First-principles data

(100)-oriented AuPtRhTi surface (space group I-4m2), 11.9 Å film; vdW-DF3-opt1; electronic DOS in a window of about ±0.2 eV centered on the Fermi energy: 0.679 states/eV per atom
Ba3Ge3PbSn2Sr3 (space group C2); r²SCAN; mass density: 5.341 g cm⁻³; mean NN distance: 3.141 Å; a: 10.26 Å; b: 12.22 Å; c-axis lattice parameter: 6.768 Å; angle between the a and c axes of the conventional cell: 101.4 deg
Ag2ZnSiO4 (space group Pc), Ru substituting for Ag (site 2 of 2), 12.5% Ru; r²SCAN; net spin magnetisation per cell: 3.074 Bohr magnetons
La2Sc2In2O (space group I4/mmm), neutral In vacancy, 35-atom cell; PBEsol; electronic DOS in a window of about ±0.4 eV centered on the Fermi energy: 0.815 states/eV per atom
H6K2O6Pb (space group R-3), substitutional P on the O site, 1 in 24; r2SCAN+rVV10; ΔE_sub: 5.23 eV
HfO8TiV2, (100) surface slab, about 10 Å thick (on the ordered crystal's own axes); r²SCAN; electronic DOS in a window of about ±0.2 eV centered on the Fermi energy: 0.114 states/eV per atom; degree of spin polarisation around E_F: 99.88 %; highest spin magnetic moment among all atomic sites: 0.910 Bohr magnetons
rock-salt GaSb; r²SCAN; a: 5.737 Å; mass density: 6.736 g cm⁻³; mean NN distance: 2.868 Å; average distance d_avg from Ga to the 6 nearest atoms: 2.868 Å; vs measured: GaSb (zincblende, F-43m): density 5.62 g/cm³
Sr2ZrSnO6 (space group P21/c), (010) surface, 11.5 Å film; HISS; calculated direct gap E_g,dir: 5.095 eV
(11-20)-oriented Fe3Ni5 surface (space group R3m), 4.9 Å film; N12; net magnetization: 1.35 μB/atom
(001)-oriented scheelite-type NaO4Re surface, 11.5 Å film; PBEsol; valence band maximum below the vacuum level: 8.01 eV
Cu2La4O (space group I4/mmm); BLYP (remark: doubtful: it includes the strain energy of another functional's geometry); heat of formation: -0.90 eV atom⁻¹
Cu9LaSr2 (space group C2/m), neutral vacant Cu site (site 3 of 3), 36-atom cell; r²SCAN; mean outward NN displacement Δr around the defect: 0.096 Å; maximum host-atom displacement: 0.280 Å
BeMgP4Si2 (space group I-4); GW (G0W0 from r2SCAN); calculated max. energy gap near E_F: 2.067 eV; calculated E_LUMO − E_HOMO: 2.067 eV
C3NH5Br, isolated sheet; PBEsol+D3; valence band maximum below the vacuum level: 6.82 eV
CrPt3 (space group P63/mmc); r²SCAN; heat of formation: -0.30 eV atom⁻¹
Al6La2Pd (space group P-3m1); PET-OMAD-S (machine-learned potential); bulk modulus B: 78 GPa
Sr4Zn (space group I4/mmm), substitutional Cu on the Zn site, 1 in 5; AM05; ΔE_sub: 0.32 eV
(100)-oriented Cu2Si2U surface (space group I4/mmm), 7.8 Å film; LDA; work function φ: 4.25 eV
(100)-oriented AuPd8 surface (space group I4/mmm), 12.4 Å film; HSE06 (remark: doubtful: it includes the strain energy of another functional's geometry); surface energy: 1.55 J/m²
(100)-oriented BaGa3Pt surface (space group I4mm), 6.7 Å film; optB88-vdW; electronic DOS in a window of about ±0.2 eV centered on the Fermi energy: 0.657 states/eV per atom
marrite (AgAsPbS3), (001) face, 3.6 Å film; WC; valence band maximum below the vacuum level: 5.02 eV
(101)-oriented PdRh2Ti3 surface (space group P4/mmm), 11.2 Å film; HSE06; calculated band gap E_g: 0.00 eV
(100)-oriented BaO5RhSr2 surface (space group Immm), 5.7 Å film; HSE06; valence band maximum below the vacuum level: 4.09 eV
Ag2AuC6Na3 (space group C2/m); r²SCAN; mean atomic volume: 18.2 Å^3/atom